Calculated properties

At the PET-MAD-S 1.6 (machine-learned potential) level, LaCuAuGa2 (space group I-4m2) shows a formation energy of -0.62 eV/atom.

At the WC level, MgTaPt2 (space group P4/mmm) (remark: doubtful: it includes the strain energy of another functional's geometry) shows a formation energy of -0.75 eV/atom.